First-principles data

TiSnS₄ in I4̄, neutral vacant Ti site (Va_Ti), 30-atom simulation cell / DFT (LDA) / average outward breathing displacement of the defect's nearest neighbours: -0.625 Å / maximum host-atom displacement: 0.917 Å
SnSi₃S₈ in C2 / PET-OMAD-S (machine-learned potential) / G_H: 11.41 GPa / VRH-averaged elastic modulus E: 28.42 GPa / maximum phonon frequency at Γ (simulation cell): 551.0 cm⁻¹ / formation energy referenced to the I4̄2d phases of SnS₂ and SiS₂: -4.609 meV per atom / polycrystalline Poisson's ratio ν (Hill average): 0.245 / polycrystalline longitudinal sound velocity: 3.523 km/s